Simulation summary

Calculations on Nb₂TiN₃ (Immm, #71) (+2% [001] uniaxial strain, lateral dimensions fixed) with DFT-PBE yield a DOS within ~0.2 eV of EF of 0.452 states/eV per atom, a strain energy Es of 6.233 meV per atom and a σ_uniaxial (tensile > 0) of 9.124 GPa.
Calculations on NiLaSi (I4₁md, #109) (ε_biax = -1.5% in the (001) plane) with WC yield a DOS within ~0.2 eV of EF of 0.759 states/eV per atom, a strain energy Es of 4.580 meV per atom and a mean in-plane stress σ∥ (positive = tensile) of -2.518 GPa.